Computed values

In2AgPSe2 (100) [I-4m2] (8.4 Å film) was studied in DFT (r2SCAN), where its surface energy equals 0.50 J/m². Within hybrid DFT (HSE06), Zr2Hf4CN5 (010) [C2/m] (14.5 Å film) (remark: doubtful: it includes the strain energy of another functional's geometry) is found to have a surface energy of 2.95 J/m².